At the r²SCAN level, Co3Ni2Cu2 (space group R3m) (at 3 GPa) shows a magnetic moment of 0.96 μB/atom.
According to LDA, Ni2P (dinickel phosphide) (space group I4/mcm) has a formation energy of -0.31 eV per atom. Experiment gives Ni2P (P-62m) a formation enthalpy of -44 kcal/mol, or -0.636 eV/atom (298 K).
According to PET-MAD-S 1.6 (machine-learned potential), Li7Cu (space group Cmmm) (on the lattice of Ag7Cu) has a bulk elastic modulus of 21 GPa.
At the rigid-ion Morse (force field) level, ordered Zr0.5Ti0.5O2 (space group Pmmm) shows a mean atomic volume of 11.8 Å³/atom.
According to AM05, Hg4AgAl3 (space group P4/mmm) has a mean atomic volume of 18.4 Å³/atom.
At the r²SCAN level, FrKNaSb (space group P-3m1) shows a Voigt–Reuss–Hill shear modulus of 7.45 GPa, an E_VRH of 18.27 GPa, an elastic modulus C11 of 27.74 GPa, an elastic modulus C12 of 8.26 GPa and an elastic modulus C13 of 7.24 GPa.
At the PBEsol+DMFT level, Fe2Ni12AlGa (space group I4/mmm) shows a calculated band gap E_g of 0.00 eV.
At the HSE06 level, CsHgSbCl6 (space group P312) shows a mean atomic volume of 36.6 Å³/atom.
According to PBEsol, BaNiTe2O8 (space group R-3) has a formation energy of -1.23 eV per atom.
According to HSE06, Fe2Pd (space group P-3m1) (lattice fixed to that of Fe2Ni) has a D(E) averaged from about 0.2 eV below to about 0.2 eV above E_F of 0.373 states/eV per atom, a DOS spin polarization near E_F of -30.36 % and a maximum local spin moment of 3.333 μB.
At the HSE06 level, La2AuCu (space group Pmc2_1) shows a mean atomic volume of 26.9 Å³/atom.
At the r²SCAN level, Nb8Mo6FeNi (space group Fmmm) (pressure: 9 GPa) shows a longest Ni–X distance (X = first-shell neighbor) of 3.169 Å and a volumetric strain of -3.726 %.
At the r2SCAN+D3(BJ) level, GeSe2 (germanium diselenide) (space group R-3m) shows a density of 5.477 g/cm³, an average nearest-neighbor distance ⟨d_NN⟩ of 2.553 Å, a unit-cell edge length a of 3.587 Å, a lattice parameter c of 18.82 Å and a mean Ge-site bond distance (CN = 6) of 2.553 Å. Experimentally, GeSe2 (orthorhombic) has a density of 4.345 g/cm³.
According to MACE-MPA-0 (machine-learned potential), MnPt4Pd3 (space group I4/mmm) (remark: without LO-TO splitting) has a highest Γ-point phonon frequency of 199 cm^-1.
According to HSE06, Mg2CrTaN4 (space group P2/m) (uniaxially strained by +0.75% along [100]) has a unit-cell edge length a of 5.237 Å, a b of 3.043 Å, a lattice parameter c of 5.307 Å, a density of 7.008 g/cm³, an average nearest-neighbor distance ⟨d_NN⟩ of 2.118 Å and a shortest Mg–neighbor distance in the first coordination shell of 2.187 Å.
At the DD-PBE0 level, HgMg2ZnTe4 (space group Pmm2) shows a calculated lowest direct band-gap energy E_dir of 1.670 eV.
At the MACE-MPA-0 (machine-learned potential) level, CdAl4As2P2S (space group Pm) shows a mean atomic volume of 22.7 Å³/atom.
At the rev-vdW-DF2 level, MnCl3 (space group R-3) shows a maximum local spin moment of 3.673 μB.
According to PBEsol, In5C3N (space group P6_3mc) ((10-10) plane strained biaxially by +1.5%, remaining dimensions unchanged) has an energy difference ΔE with respect to the unstrained lattice of 5.071 meV atom⁻¹ and a ⟨σ_∥⟩ (tension positive) of 3.377 GPa.
According to WC, BaLuTe2F (space group P4/mmm) has an elastic modulus C33 of 139.8 GPa, an elastic modulus C44 of 19.43 GPa, a Poisson's ratio (Voigt–Reuss–Hill average) of 0.257, a longitudinal wave velocity of the polycrystalline aggregate of 3.821 km/s, a transverse acoustic velocity v_T in polycrystalline form of 2.185 km/s and a Debye temperature from elastic constants of 233.2 K.
At the PET-OMAD-S (machine-learned potential) level, Mg2Cd3S4Se (space group Imm2) (remark: without LO-TO splitting) shows a highest Γ-point phonon frequency of 366 cm^-1.
At the r²SCAN level, Li3CuF6 (space group R3) (remark: doubtful: the cells may be in different spin or electronic states, so their differences needn't come from the stated change) shows a formation energy of -2.63 eV per atom.
At the HLE17 level, HfOSe (space group P4/nmm) ((110)-plane biaxial strain: -0.75%) shows a calculated lowest direct band-gap energy E_dir of 1.326 eV.
At the r²SCAN level, LaPdCuZn (space group R3m) ((0001) plane strained biaxially by -1.5%, remaining dimensions unchanged) shows a D(E) averaged from about 0.2 eV below to about 0.2 eV above E_F of 0.572 states/eV per atom, an average band velocity magnitude at E_F of 5.176 10⁵ m/s, an energy difference ΔE with respect to the unstrained lattice of 5.608 meV atom⁻¹ and a ⟨σ_∥⟩ (tension positive) of -3.111 GPa.
According to HSE06, ordered Hg0.5Zn0.5Se (space group Cm) has a shortest Se–neighbor distance in the first coordination shell of 2.460 Å and a longest Se–X distance (X = first-shell neighbor) of 2.648 Å.
According to PBEsol, Rb4AgH5 (space group R-3m) has a formation energy of 0.03 eV per atom.
At the MACE-MPA-0 (machine-learned potential) level, BaSiP2O8 (space group C2/m) shows a Voigt–Reuss–Hill shear modulus of 54.24 GPa, an E_VRH of 132.7 GPa, a Poisson's ratio (Voigt–Reuss–Hill average) of 0.224, a longitudinal wave velocity of the polycrystalline aggregate of 6.355 km/s, a transverse acoustic velocity v_T in polycrystalline form of 3.791 km/s and a Debye temperature from elastic constants of 530.9 K.
At the r²SCAN level, SrPtIn6 (space group P4/mmm) shows a D(E) averaged from about 0.2 eV below to about 0.2 eV above E_F of 0.300 states/eV per atom.
At the rVV10 level, CoSCl (space group C2/m) shows a formation energy of -0.70 eV per atom.
At the HSE06+D3 level, C4H12Br4CuN2 (space group C2/c) (pressure: 9 GPa) (remark: without LO-TO splitting) shows a highest Γ-point phonon frequency of 3289 cm^-1.
At the PBEsol level, BaCu4Sb2 (space group R-3m) shows a mean atomic volume of 19.9 Å³/atom.
According to HSE06, PtSnSe3 (space group C2/m) (+1.8% shear strain between [100] and [010]) has a calculated lowest direct band-gap energy E_dir of 1.608 eV.